DFT results

r²SCAN predicts that tetragonal Al$_{11}$Ca (I4$_1$/amd) has a reflectance (450 nm) of 84 %, a reflectance (550 nm) of 85 %, a reflectance (633 nm) of 86 % and a reflectance (650 nm) of 86 %.
r2SCAN+rVV10 shifted to the HSE06 gap gives monoclinic Sr$_6$As$_2$PCl$_3$ (C2/m) a calculated onset above band gap of 0.11 eV, an onset of direct absorption at 10 per μm of 2.48 eV, a direct absorption at 589 nm of 0.00 per μm and an efficiency of an ideal solar cell 0.5 μm thick by direct absorption of 17.9 %.
r²SCAN gives YZrCo2Zn (Imm2) a nearest neighbours (Co–Co) of 2.25 Å, a nearest neighbours (Co–Zn) of 2.57 Å, a nearest neighbours (Zr–Co) of 2.69 Å and a nearest neighbours (Y–Co) of 2.72 Å.
r2SCAN+U gives hexagonal AuCoO$_2$ (P6$_3$/mmc) a bulk over shear modulus of 2.76, a longitudinal sound speed of 5.38 km/s, a transverse sound speed of 2.66 km/s, a mean sound speed of 2.98 km/s, a Debye temperature of 400 K and a minimum lattice thermal conductivity of 1.2 W/(m K).
r²SCAN gives orthorhombic In$_2$Ir$_2$Mg (Immm) a volume of 18 Å³ per atom.
r²SCAN gives tetragonal SnTcHf (I4/mmm) a resistivity times mean free path along worst axis of 108 ×10⁻¹⁶ Ω m².
r2SCAN+rVV10 predicts that monoclinic AuMgLaTe$_3$ (P2$_1$/m) has a mean electron mass of 0.25 electron masses.
r²SCAN gives cubic PtLaSr$_2$O$_6$ (Fm$\bar{3}$m) an electrons per atom (filled shells, O 2p) of 4.9 and a band centre from the Fermi level (filled shells, O 2p) of -2.56 eV.
r²SCAN gives taaffeite (Al$_8$BeMg$_3$O$_{16}$) a mean Bader charge (Mg) of 1.74 e, a mean Bader charge (Be) of 1.76 e, a mean Bader charge (Al) of 2.59 e and a mean Bader charge (O) of -1.73 e.
HSE predicts that monoclinic AuBa$_4$I$_2$Cl (P2/m) has a calculated band gap of 0.0 eV.
r2SCAN+rVV10 predicts that orthorhombic Bi$_2$Zr$_3$ (Pnma) has a volume of 25 Å³ per atom.
r2SCAN+U predicts that trigonal IrScMnO$_6$ (P$\bar{3}$1c) has a states at the Fermi level of 0.25 per eV per atom.
GW (G₀W₀@r2SCAN) predicts that orthorhombic VMg$_2$BiO$_6$ (Cmcm) has a calculated least direct gap of 5.46 eV, a quasiparticle weight at valence top of 0.75, a quasiparticle weight at conduction bottom of 0.79, a calculated band gap with spin-orbit coupling of 5.08 eV and a calculated least direct gap with spin-orbit coupling of 5.14 eV.
r2SCAN+rVV10 gives rhombohedral BiY$_2$P (R$\bar{3}$m) (remark: metallic, and in good metals electrons carry most of the heat) a bulk over shear modulus of 1.63, a longitudinal sound speed of 4.56 km/s, a transverse sound speed of 2.65 km/s, a mean sound speed of 2.94 km/s, a Debye temperature of 294 K and a minimum lattice thermal conductivity of 0.62 W/(m K).
r2SCAN+rVV10 gives monoclinic AuK$_4$HI$_2$ (P2/m) a mean Bader basin volume (K) of 23.5 Å³, a mean Bader basin volume (Au) of 50.5 Å³, a mean Bader basin volume (H) of 30.0 Å³ and a mean Bader basin volume (I) of 59.1 Å³.
r²SCAN predicts that hexagonal AgY$_3$GeS$_7$ (P6$_3$) has an electron density of states mass of 1.8 m_e, an effective density of conduction states at 300 K of 5.9e+19 per cm³, a distance to the next conduction band of 0.29 eV, a hole mass of 0.99 m_e, a hole density of states mass of 1.7 m_e and an effective density of valence states at 300 K of 5.4e+19 per cm³.
r2SCAN+rVV10 predicts that tetragonal Gd$_2$O$_2$BrCl (P4mm) has an electron mass (in the ab plane) of 2.3 m_e and an electron mass (along c) of 18 m_e.
r²SCAN predicts that monoclinic Ir$_4$PbS$_8$ (C2) has a states at Fermi level with spin-orbit coupling of 0.11 per eV per atom.
r2SCAN+rVV10 gives C8H4CaO4 (P21/c) a hole density of states mass of 12 m_e, an effective density of valence states at 300 K of 1e+21 per cm³ and a distance to the next valence band of 0.00 eV.
r2SCAN+rVV10 predicts that hexagonal Pd$_2$BiTe$_2$ (P6$_3$/mmc) has a field gradient Vzz (Bi) of 38.4 ×10²¹ V/m², a field gradient's asymmetry (Bi) of 0.00, a quadrupole coupling size (Bi) of 392 MHz, a highest NQR line (Bi) of 65.4 MHz, a field gradient Vzz (Pd) of 0.72 ×10²¹ V/m² and a field gradient's asymmetry (Pd) of 0.00.
r²SCAN predicts that tetragonal AgTbSe$_2$ (I4$_1$md) has an electron mass (in the ab plane) of 0.29 m_e and an electron mass (along c) of 0.16 m_e.
r²SCAN gives tetragonal SnPd$_4$Sc$_3$ (P4/mmm) a mean Bader charge (Sc) of 1.62 e, a mean Bader charge (Pd) of -1.24 e and a mean Bader charge (Sn) of 0.12 e.
r²SCAN gives Tl3InF6 (Fm-3m) a field gradient Vzz (In) of 0.00 ×10²¹ V/m², a field gradient Vzz (F) of 6.17 ×10²¹ V/m² and a field gradient's asymmetry (F) of 0.00.
r2SCAN+rVV10 predicts that monoclinic PdBaP (P2$_1$/c) has a distance to the next valence band of 0.13 eV.
r2SCAN+rVV10 predicts that monoclinic C$_{13}$H$_{11}$ClN$_2$O$_2$ (P2$_1$) has a volume of 10 Å³ per atom.
r²SCAN gives La2PdGa2 (C2/m) an elastic constant (C11) of 81.5 GPa, an elastic constant (C12) of 53.3 GPa, an elastic constant (C13) of 50.7 GPa, an elastic constant (C22) of 121 GPa, an elastic constant (C23) of 55.2 GPa and an elastic constant (C33) of 117 GPa.
r2SCAN+U predicts that Li2Mn3TeO8 (C2/c) has a Neel temperature of 90 K, a mean field temperature of 171 K, a Curie Weiss temperature of -20 K, a magnon bandwidth of 40 meV, a fastest magnon speed of 4.1 km/s and a slowest magnon speed of 1.7 km/s.
r2SCAN+U predicts that CsMnHP3O10 (C2) has a mean Bader charge (Cs) of 0.94 e, a mean Bader charge (Mn) of 1.99 e, a mean Bader charge (H) of 0.67 e, a mean Bader charge (P) of 3.88 e and a mean Bader charge (O) of -1.52 e.
r²SCAN predicts that tetragonal IrCoYB$_2$ (I$\bar{4}$m2) has an electrons per atom (filled shells, Y 4d) of 2.0, a band centre from the Fermi level (filled shells, Y 4d) of -3.20 eV, an electrons per atom (filled shells, Co 3d) of 7.9, a band centre from the Fermi level (filled shells, Co 3d) of -2.03 eV, an electrons per atom (filled shells, Ir 5d) of 7.8 and a band centre from the Fermi level (filled shells, Ir 5d) of -4.36 eV.
r2SCAN+rVV10 gives the 121Sb Mössbauer spectrum of BaAuSb2 (Cmcm) a mean isomer shift against InSb of -1.08 mm/s.
r²SCAN predicts that cubic In$_2$Pd$_6$H (Fm$\bar{3}$m) has a reflectance (450 nm) of 59 %, a reflectance (550 nm) of 67 %, a reflectance (633 nm) of 69 % and a reflectance (650 nm) of 69 %.
r2SCAN shifted to the HSE06 gap gives K2ZrGe2O6 (C2/m) a refractive index at long wavelengths of 1.84, an electronic permittivity of 3.38, a refractive index at 589 nm of 1.88, a birefringence at long wavelengths of 0.021, a birefringence at 589 nm of 0.023 and a Abbe number of 34.